Computed values

Cs$_2$HgI$_4$ [P2$_1$/m, monoclinic] by r²SCAN+rVV10 (remark: without LO-TO splitting) -> highest Γ-point phonon frequency 135 1/cm